Calculated properties

| Formula | Method | Remark | Result |
|---|---|---|---|
| Mg2Ge(111) [Fm-3m]/AgCuS(001) [Cmcm] stack | r2SCAN+rVV10 | - | interfacial work of separation 1.28 J m⁻²; shortest interatomic distance across the interface 2.49 Å; interface dipole potential -2.32 eV |
| C2/m As2Te3(201) on Fm-3m SrO(100) | r2SCAN+rVV10 | - | interfacial work of separation 0.32 J m⁻²; shortest interatomic distance across the interface 2.85 Å; interface dipole potential 0.84 eV |
| LiC(101) [Immm]/La2TiO5(100) [Pnma] stack | r2SCAN+rVV10 | - | interfacial work of separation 1.03 J m⁻²; shortest interatomic distance across the interface 1.81 Å; interface dipole potential -0.62 eV |
| HfO2(110) [Fm-3m]/BaTiO3(010) [Amm2] stack | r2SCAN+rVV10 | - | interfacial work of separation 1.96 J m⁻²; shortest interatomic distance across the interface 1.92 Å; interface dipole potential 0.75 eV |
| TiAl(110) [P4/mmm]/ZnCl2(010) [Pna21] stack | r2SCAN+rVV10 | this method failed a lab check: work of separation | interfacial work of separation 1.05 J m⁻² |
| Mo(100) [Im-3m]/SrIn2O4(001) [Pnma] stack | r2SCAN+rVV10 | this method failed a lab check: work of separation | interfacial work of separation 2.35 J m⁻² |
| W(110) [Pm-3n]/NiAl(110) [Pm-3m] stack | r2SCAN+rVV10 | - | interfacial work of separation 4.24 J m⁻²; shortest interatomic distance across the interface 2.42 Å; Φ(W) − Φ(NiAl) -0.21 eV |
| RuP2(101) [Pnnm]/ZnTe(100) [F-43m] stack | r2SCAN+rVV10 | - | interfacial work of separation 1.24 J m⁻²; shortest interatomic distance across the interface 2.29 Å; interface dipole potential 0.31 eV |